Calculated properties

kyanite (Al2SiO5) (P-1, No. 2) by r2SCAN meta-GGA → mean Bader effective charge QB of Al 2.60 e, mean Bader effective charge QB of Si 3.33 e, mean Bader effective charge QB of O -1.71 e